Compound; Case; Theory; Remark; Result
gaseous W(OB(OSiH3)2)F5; -; ωB97X-D3(BJ); -; μ_tot 3.97 D
gas-phase dissociation SiMe2Et⁺ → SiMe2 + C2H5⁺; -; ωB97M-V//ωB97X-D3(BJ); not checked against measurements; dissociation energy D_0 4.40 eV
bare a-InGaZnO4; F atom (bonded to Mo, and to Zn of the surface) of intact adsorbed MoF6, at a coverage of 0.86/nm²; HSE06 ΔSCF on r²SCAN+rVV10 geometries; "not checked against measurements; one small patch, and a learned potential made the glass; partly dissociated, with a bond stretched by over 18%; a bond of the surface opens"; EB(F 1s) − EB(F 1s, F bonded to Mo in MoF6 gas) -2.25 eV
CH3CO adsorbed on the Ru(10-11) surface; -; optB88-vdW//rev-vdW-DF2; the same calculation in rev-vdW-DF2 missed its lab check; formation energy relative to CH4(g), H2O(g) and H2(g) 0.86 eV